Cu3Sn(100) surface [Pmmn], film thickness 8.7 Å; GGA-PBE; surface energy 0.86 J m⁻²
HfSn2STe3Se2, two-dimensional crystal; GGA-PBE; electronic density of states near the Fermi level (within about 0.4 eV) 0.244 states/eV per atom